{"compound": "gallium niobate (GaNbO4)", "space_group": "C2/m, No. 12", "method": "r²SCAN", "density [g/cm3]": 5.04, "formation energy ΔEcp relative to the most competing phases [meV/atom]": -11, "cohesive energy Ec [eV per atom]": 6.00}
{"compound": "Mg6Zr2Zn", "space_group": "I4/mmm, No. 139", "system": "(0 0 1) surface plane", "method": "r²SCAN+rVV10", "work function Φ [eV]": 3.39}
{"compound": "NaCa3Mg8P7S", "space_group": "P3m1, No. 156", "method": "HSE", "density [g/cm3]": 2.24}
{"compound": "NiPtAl2Si2", "space_group": "P-4m2", "method": "r²SCAN", "energy width ΔE of the transparent range above the lowest plasmon resonance [eV]": 0.00, "spectral width of the hyperbolic region [eV]": 0.00, "CIELAB chroma C*ab": 29, "L*": 59, "a* (+ red, − green)": 27, "CIELAB yellow-blue coordinate b*": -10}
{"compound": "BeSb2", "space_group": "I41/amd, No. 141", "method": "r²SCAN", "E_form [eV per atom]": -0.01}
{"compound": "CuAl3As2Te2", "space_group": "P-4m2, No. 115", "method": "r²SCAN", "density [g/cm3]": 4.56, "formation energy ΔEcp relative to the most competing phases [meV/atom]": 16, "cohesive energy Ec [eV per atom]": 3.63}
{"compound": "Mo2Os2N", "space_group": "P-6m2, No. 187", "method": "vdW-DF-cx", "density [g/cm3]": 15.40, "formation energy ΔEcp relative to the most competing phases [meV/atom]": -19, "electronic DOS g(EF) [per eV per atom]": 0.54}
{"compound": "SnP2", "space_group": "P-421m, No. 113", "system": "temperature: 900, bands: hse06, carriers: holes, doping: 19", "method": "perturbation theory (r²SCAN)", "high-frequency dielectric constant used as input to AMSET": 14.4}